* Cs2K2AuSb [P-6m2]: r2SCAN+rVV10 cell volume per atom 39.7 Å^3/atom
* Tc2LaKO6 [Pmma]: r²SCAN calculated electronic band gap 1.39 eV
* CsB2F7 [P21/m]: r2SCAN0 calculated electronic band gap 11.44 eV
* brannerite Ti2CeO6: r2SCAN+U magnetic moment per atom 0.00 μB per atom
* RbNi3O6 [C2/m]: r²SCAN (remark: the magnetic order is undecided) magnetic moment per atom 0.00 μB per atom
* Ra2Fr3SbBr4 [R-3m]: r2SCAN+rVV10 ρ 5.40 g cm⁻³, decomposition energy ΔE_d (compound minus competing phases) 40 meV per atom
* Cr2Cs3F12 [Cm]: r2SCAN+U (remark: the magnetic order is undecided) maximum on-site magnetic moment 1.44 μB, μ_0M 0.00 T, Fermi-level spin polarization magnitude 0.0 %
* Th3NiRu2 [Cmcm]: r²SCAN magnetic moment per atom 0.00 μB per atom
* BeSiO3 [Aem2]: r²SCAN enthalpy of formation -2.99 eV per atom
* SrB2O3F2 [Pmn21]: HSE enthalpy of formation -3.01 eV per atom
* MnRbClF4 [P4/mmm]: r2SCAN+U magnetic moment per atom 0.00 μB per atom
* Zr4Hf5B2C8 [R-3m]: r²SCAN enthalpy of formation -1.04 eV per atom
* VLiOF3 [P21]: r2SCAN+U (remark: the magnetic order is undecided) maximum on-site magnetic moment 0.76 μB, μ_0M 0.17 T, energy advantage of parallel spin alignment over the best alternative arrangement 0.0 meV per magnetic atom
* Lu2TeO6 [P321]: r²SCAN enthalpy of formation -2.75 eV per atom
* BiO2 [C2/c]: HSE06+D3 magnetic moment per atom 0.00 μB per atom
* Pd4Rb3F12 [P4/mmm]: GGA-PBEsol enthalpy of formation -1.72 eV per atom
* AgK2P [Cmcm]: r²SCAN enthalpy of formation -0.45 eV per atom
* Lu2TlPb2 [I4/mmm], no spin: r²SCAN cell volume per atom 27.7 Å^3/atom
* Y2Ni2Ge [Immm]: r²SCAN magnetic moment per atom 0.00 μB per atom
* H3OCaF3 [R3c]: GGA-PBE cell volume per atom 10.4 Å^3/atom
* GaLi3As2 [I-42d]: r²SCAN enthalpy of formation -0.73 eV per atom
* CaGe2Cl4 [P-3m1]: HSE calculated electronic band gap 1.19 eV
* Na2SiSe3 [Cmc21]: r²SCAN ρ 3.10 g cm⁻³, decomposition energy ΔE_d (compound minus competing phases) 39 meV per atom, cohesive energy 3.38 eV per atom
* Li2NaAs [Fm-3m]: r2SCAN+rVV10 cell volume per atom 16.2 Å^3/atom
* Cs3Lu7Se12 [Pnnm]: r2SCAN+rVV10 ΔE for loss of solid elemental Se 3.27 eV per Se atom, mass of selenium liberated in step 1 relative to initial sample mass 3.7 %
* CsSnI2Cl [P4/mmm]: r²SCAN ρ 4.14 g cm⁻³, decomposition energy ΔE_d (compound minus competing phases) 26 meV per atom
* ordered Li3Ta0.5Nb0.5O4 [P2]: r²SCAN Li capacity of the first oxidation step 121 mAh/g, Li capacity of the first reduction step 48 mAh/g
* Li7CuO5(O2)3 [Cm]: GGA-PBE ρ 2.73 g cm⁻³, decomposition energy ΔE_d (compound minus competing phases) 68 meV per atom, cohesive energy 3.66 eV per atom, electronic DOS g(E_F) 0.28 per eV per atom
* NdSbTe [P4/nmm]: PBEsol, harmonic lowest non-acoustic phonon frequency at Γ using the PBEsol functional (negative values denote imaginary modes) 47 cm⁻¹, PBEsol wavenumber of the highest mode at q = 0 with no LO-TO correction 142 cm⁻¹, lowest cell-doubling zone-boundary phonon frequency from PBEsol (imaginary frequencies given as negative) 30 cm⁻¹, most negative imaginary-mode wavenumber calculated with the PBEsol functional (0 if none) 0 cm⁻¹, maximum lattice vibrational frequency at the PBEsol level 147 cm⁻¹, average phonon wavenumber in GGA-PBEsol 105 cm⁻¹
* Mn2O3 [C2/m]: r2SCAN+rVV10 magnetic moment per atom 0.00 μB per atom
* TlSe-type KInS2 [I4/mcm]: HSE magnetic moment per atom 0.00 μB per atom
* HgHf(BO3)2 [R-3]: DD-r2SCANH with spin-orbit coupling difference between the lowest direct and fundamental band gaps (E_dir − E_g) in DD-r2SCANH 0.71 eV